Compound	Space group	Case	Theory	Remark	Result
Ga2CaS4	Fddd, No. 70	interstitial H atom	DFT-HSE06	-	transition level (1+/1-) above E_v 2.13 eV; transition level (1+/1-) below E_c 1.82 eV
4H-SiC	P63mc	Al on Si's site next to Sc on Si's site	DFT-r2SCAN	-	acceptor level (0/1-) above E_v 0.13 eV; double acceptor level (1-/2-) above E_v 0.83 eV
ordered Mg0.25Cd0.25Zn0.5Se	I-42m, No. 121	substitutional Al impurity at the Zn site	r2SCAN+rVV10 with HSE06 band edges	-	donor level (1+/0) above E_v 2.40 eV; donor level (1+/0) below E_c 0.03 eV
C4H4CaO6	C2/c	N on O's site, site 8f at 0.05 0.34 0.99	DFT-HSE06	-	transition level (1+/1-) above E_v 2.60 eV; transition level (1+/1-) below E_c 3.70 eV
BaGeTeO6	P-6c2, No. 188	missing Ba atom	DFT-HSE06	-	transition level (4+/3+) above E_v 0.54 eV; transition level (4+/3+) below E_c 4.41 eV; triple donor level (3+/2+) below E_c 3.65 eV; transition level (2+/2-) above E_v 1.51 eV; transition level (2+/2-) below E_c 3.44 eV
Sr2CaB2O6	R-3m, No. 166	substitutional Be impurity at the B site	DFT-HSE06	further charges may be stable; The perfect crystal gains by a distortion that a defect or a carrier set off in another calculation, so it is probably unstable at 0 K, and these numbers are for the undistorted form	donor level (1+/0) above E_v 0.47 eV; donor level (1+/0) below E_c 4.75 eV; acceptor level (0/1-) above E_v 0.69 eV; acceptor level (0/1-) below E_c 4.53 eV
monoclinic ZrO2	-	substitutional Mg impurity at the Zr site complexed with a substitutional Mg impurity at the Zr site	DFT-r2SCAN	the host may rearrange around Mg_Zr–Mg_Zr(0); the host may rearrange around Mg_Zr–Mg_Zr(-1)	acceptor level (0/1-) above E_v 0.92 eV
ZnMg5O6	C2/m, No. 12	substitutional Al impurity at the Mg site, 2a (0, 0, 0)	DFT-HSE06	-	donor level (1+/0) above E_v 5.46 eV; donor level (1+/0) below E_c 0.04 eV